First-principles data

## gaseous SnMeCl2, name: dichloro(methyl)tin
ωB97M-V without VV10//ωB97X-D3(BJ) results
remark: not checked against measurements
mean static electronic polarizability: 12.6 Å³

## reaction AlH(Cp)* → AlH* + (Cp)* on Al-terminated Al3Ta(110)
RPBE//rev-vdW-DF2 results
remark: this method puts whole depositions too far uphill
reaction energy (each species adsorbed separately): 0.52 eV

## C2H5 adsorbed on Ru(10-11), in-plane cell area 0.93 nm²
RPBE//rev-vdW-DF2 results
mean formation energy per adsorbate (7.6 per nm², against CH4(g) and H2(g)): 2.15 eV
mean formation energy per adsorbate (8.6 per nm², against CH4(g) and H2(g)): 2.44 eV
mean formation energy per adsorbate (9.7 per nm², against CH4(g) and H2(g)): 2.77 eV

## anatase titania, Bi on the Ti site, most stable configuration of each charge state
DD-r2SCAN results
remark: not checked against measurements
relaxation volume (charge -1, Fermi level at the valence band top): 20.3 Å³
relaxation volume (charge -1, Fermi level at the conduction band bottom): 20.5 Å³
slope of the formation energy with tensile biaxial strain in the (001) plane (charge -1, Fermi level at the valence band top): -220 meV/%
slope of the formation energy with tensile strain under uniaxial stress along [100] (charge -1, Fermi level at the valence band top): -88 meV/%

## 4-layer WS2 with AbA CaC BcB CbC stacking, stacking listed bottom to top, anions in uppercase
rev-vdW-DF2 with spin-orbit coupling results
remark: not checked against measurements
computed band gap: 1.00 eV

## reaction Hf(N(CH3)2)2* → Hf(N(CH3)2)* + N(CH3)2* on Si-terminated HfSi(210) (axes b < c < a)
harmonic transition-state theory on r2SCAN+rVV10//rev-vdW-DF2 results
remark: the same calculation in rev-vdW-DF2 missed its lab check on barriers; the saddle has no imaginary mode on a rigid slab
log10 of the forward rate constant in s⁻¹ (200 °C): -4.9
log10 of the forward rate constant in s⁻¹ (300 °C): -1.7
log10 of the forward rate constant in s⁻¹ (400 °C): 0.5
log10 of the backward rate constant in s⁻¹ (300 °C, per site at unit coverages): 8.5

## ring opening of adsorbed cyclo[CCCHCHCH] to adsorbed CCHCHCHC on the mixed Al/Co-terminated CoAl(110) surface
harmonic transition-state theory on RPBE//rev-vdW-DF2 results
log10 of the forward rate constant in s⁻¹ (200 °C): 7.3
log10 of the forward rate constant in s⁻¹ (300 °C): 8.3
log10 of the forward rate constant in s⁻¹ (400 °C): 9.0
log10 of the backward rate constant in s⁻¹ (300 °C): -2.5

## the gas-phase dissociation WO2(NMe2) → WO2 + NMe2
r2SCAN-D4//ωB97X-D3(BJ) results
remark: not checked against measurements
bond dissociation energy at 0 K: 4.25 eV

## amorphous oxide of Ga and Zn in the atomic ratio 1:2, Ga atom (with a share of the trapped electrons; neighbours O at 1.81, 1.93 and 1.93 Å; nearest metal Ga at 2.52 Å; 1.5 Å from the defect) at an O vacancy (charge 0; the missing O was bonded to 2 Ga and 1 Zn; nearest metals Ga at 1.5 Å, Ga at 1.6 Å, Zn at 2.0 Å, Zn at 2.7 Å and Zn at 3.6 Å)
LAK ΔSCF on r2SCAN geometries results
remark: not checked against measurements; a learned potential made the glass
core-level Ga 2p binding-energy shift (relative to its element's mean in the defect-free film): -0.12 eV

## CH2C(O)CHCHCHC adsorbed on Rh(211)
optB88-vdW//rev-vdW-DF2 results
remark: the same calculation in rev-vdW-DF2 missed its lab check
formation energy (against CH4(g), H2O(g) and H2(g)): 5.17 eV

## amorphous In2O3 (a-In2O3), In atom (neighbours O at 2.03, 2.12, 2.26 and 2.27 Å; H at 1.74 Å; nearest metal In at 3.15 Å; 1.74 Å from the defect) at an O vacancy holding two H (charge 0; as two H on metals; the missing O was bonded to 4 In; nearest metals In at 2.1 Å, In at 2.4 Å, In at 2.7 Å, In at 2.8 Å and In at 3.5 Å)
r2SCAN ΔSCF results
remark: not checked against measurements; a learned potential made the glass; includes a lasting rearrangement of the glass
core-level In 3d binding-energy shift (relative to its element's mean in the defect-free film): 0.35 eV

## bulk ZnF2 in P42/mnm, etch reaction ZnF2(s) + 2 H2(g) → ZnH2(g) + 2 HF(g)
HSE06-D3(BJ)//r2SCAN+rVV10 results
remark: only r2SCAN+rVV10 has a lab check's verdict
overall reaction energy per atom removed: 3.37 eV

## gas-phase reaction MoO2Br2 + SiH3OH → MoO(OSiH3)(OH)Br2, second reactant: a molecular model of a lone silanol, in its smallest model; surface modeled: silica
transition-state theory with Eckart tunneling on ωB97M-V//ωB97X-D3(BJ) results
remark: not checked against measurements
log10 of the reaction probability per collision (100 °C, high-pressure limit): -14.7
log10 of the reaction probability per collision (200 °C, high-pressure limit): -13.0
log10 of the reaction probability per collision (300 °C, high-pressure limit): -11.8
log10 of the reaction probability per collision (400 °C, high-pressure limit): -10.9

## H_i defect in amorphous Ga-Zn oxide, cation ratio Ga:Zn = 1:5, in charge state +1, bonded as H–O(Zn)3 with O–Zn distances 1.98, 2.07, 2.40 Å, next O 1.91 Å from H
DFT (r2SCAN) results
remark: a learned potential made the glass; this method's wavenumbers just missed their lab check
harmonic O-H stretch wavenumber: 3492 cm-1
O-H bond length: 0.977 Å
Bader charge of H: 0.59 e

## β-Si3N4(0001) with 6.0 NH2 and 6.0 NH per nm², band of the Si-N stretch of NH2 bonded to Si (mixed with the motion of the slab's own bonds; 2 modes per cell) at the reacting site before the step N-H* + Hf(MeCp)2Me(OMe) → N-Hf(MeCp)2(OMe)* + CH4, 1.5 nm² cell
rev-vdW-DF2 results
remark: not checked against measurements
infrared intensity (per cell, field normal to the surface): 40 km/mol

## scission of surface-bound Al(CH3)F2 into surface-bound AlF2 and CH3 on Mo(111)
r2SCAN+rVV10//rev-vdW-DF2 results
remark: the same calculation in rev-vdW-DF2 missed its lab check
activation barrier from the adsorbed reactant: 0.65 eV
energy of the transition state relative to the gas-phase reactant: -2.95 eV